Computed values

Cr3Rh [Pm-3n], (111) surface, ending in half a plane of Rh over 3 Cr | r2SCAN | tensile surface stress averaged over directions 0.4 N/m
cubic ZrPt₃, (111) slab, terminated by ZrPt₃ over ZrPt₃ | r2SCAN | tensile surface stress averaged over directions 3.7 N/m
Ba7In2Se6F8 [C2/m], (001) surface, ending in half a plane of BaF2 over Ba | r2SCAN | tensile surface stress averaged over directions 0.6 N/m
Ho₂Al [#62], (100) slab, terminated by Ho over Ho and Al | r2SCAN | tensile surface stress averaged over directions 1.0 N/m
AgZn2GaSe4 [I-42m], (001) surface, ending in half a plane of Zn over 2 Se | r2SCAN | tensile surface stress averaged over directions -0.1 N/m
NdGa₂ [#191], (101̄1) slab, terminated by Ga over Nd | r2SCAN | tensile surface stress averaged over directions 0.8 N/m
Cu₂CdGeTe₂Se₂ [#5], (100) slab, terminated by a half-occupied layer of Cu over TeSe | r2SCAN+rVV10 | tensile surface stress averaged over directions 0.2 N/m
RuAl6 [Cmcm], (110) surface, ending in Al over 2 Al | r2SCAN | tensile surface stress averaged over directions 2.2 N/m
low-temperature Ru₂Ge₃, (010) slab, terminated by Ru over RuGe₂ | r2SCAN | tensile surface stress averaged over directions 0.2 N/m
DyScSb [#129], (100) slab, terminated by DyScSb over DyScSb | r2SCAN+rVV10 | tensile surface stress averaged over directions 1.6 N/m
angelellite (Fe4O3(AsO4)2) [P-1], (10-2) surface, ending in O over O and O | r2SCAN+U | tensile surface stress averaged over directions 2.4 N/m
Ba2Pt3O8 [C2/m], (111) surface, ending in O over PtO | r2SCAN | tensile surface stress averaged over directions -0.5 N/m